bare cubic TaN(100), recoil ejection of N from the surface, kick 50° from the outward normal at a random open azimuth to the N atom, which has 5 N-Ta bonds to the surface and is outermost, 0.77 nm² cell at 0 K, one trajectory after a recoil of 11.22 eV | r2SCAN molecular dynamics | kinetic energy of the nitrogen atom's motion normal to the surface at 74.46 fs into the trajectory: 0.42 eV